compound  space group  system  method  remark  electron affinity (EA) [eV]
orthorhombic Ba2CuF6  Cmce  (110) surface, top layer F, then Ba, from the bulk band edges  HSE06  -  2.2
tetragonal Ga2GeS  I-42d  (101) surface, top layer half a plane of Ga, then S, Ga and Ge, from the bulk band edges  r2SCAN  -  3.8
double perovskite Sr2YSbO6  -  (10-1) surface, top layer O, then O and O, from the bulk band edges  r2SCAN  -  1.6
hexagonal LaF3  P63/mmc  (10-11) surface, top layer F, then 2 F, from the bulk band edges  r2SCAN  -  1.9
triclinic Sc2V3O8  P-1  (010) surface, top layer O, then O and ScV, from the bulk band edges  r²SCAN+U  -  3.4
monoclinic Sr2V3O8  C2/m  (100) surface, top layer Sr, then 4 O, from the bulk band edges  HSE06  The ionisation energy lies outside the usual range, so it may be wrong  0.0
rhombohedral Ag3NSeO3  R3c  (10-11) surface, top layer half a plane of O, then AgNO, from the bulk band edges  HSE06  -  4.6
monoclinic PrHo3S6  P21/m  (30-1) surface, top layer S, then 2 S, from the bulk band edges  r2SCAN  4f levels left out  5.0